Formula & Method & Result \\
\hline
asymmetric 43.1° grain boundary (3 -15 5)/(13 -9 3) (Σ37) in CsCl-type RuAl & r2SCAN & excess volume divided by interface area, δV 0.32 Å; minimum Al-Al distance 2.46 Å; nearest-neighbor Al-Ru distance (shortest) 2.32 Å; minimum Ru-Ru distance 2.41 Å \\
asymmetric 44.4° grain boundary (1 -11 5)/(-1 -1 1) (Σ21) in CsCl-type IrAl & r2SCAN & excess volume divided by interface area, δV 0.45 Å; minimum Al-Al distance 2.51 Å; nearest-neighbor Al-Ir distance (shortest) 2.33 Å; minimum Ir-Ir distance 2.67 Å \\
asymmetric 61.9° grain boundary (1 -5 5)/(-7 -1 1) (Σ17) in fcc Cu & r2SCAN & excess volume divided by interface area, δV 0.15 Å; minimum Cu-Cu distance 2.37 Å \\
asymmetric 46.8° grain boundary (1 -12 8)/(14 -3 2) (Σ19) in bcc Mo & r2SCAN & excess volume divided by interface area, δV 0.26 Å; minimum Mo-Mo distance 2.41 Å \\